When Rh4As4TeSe3 (No. 146) is calculated with AM05 (remark: doubtful: it includes the strain energy of another functional's geometry), the energy relative to the composition-weighted average of RhAsTe and RhAsSe in their P213 forms is 20.39 meV atom⁻¹.